1. corundum-type In2O3(0001) surface (R-3c, #167), film thickness 4.9 Å: PBE+D3 IP 5.63 eV [measured: In2O3 (Ia-3): ionisation energy 8.15 eV]
2. BN (P-6m2, #187), nanosheet, number of layers: 3: HSE06@PBE IP 6.59 eV
3. Ag2GeS3 (Cmc21), (010) surface, 3.5 Å film: DFT-PBE IP 5.42 eV
4. Ga3P2As(010) surface (Imm2, #44), film thickness 11.7 Å: DFT-PBEsol IP 5.10 eV
5. ZrSnO4(001) surface (I41/amd, #141), film thickness 3.4 Å: LAK IP 6.56 eV
6. wurtzite CdS(10-10) surface, film thickness 18.2 Å: PBE+D3 IP 5.96 eV [measured: CdS (P63mc): ionisation energy 7.21 eV]
7. epsilon-GaTe (P-6m2, #187), nanosheet, 1L: PBEsol+D3 IP 5.29 eV [measured: GaTe (C2/m): ionisation energy 4.95 eV]
8. MgSbSe3 (R-3), sheet, 2 layers: hybrid DFT (HSE06) IP 6.48 eV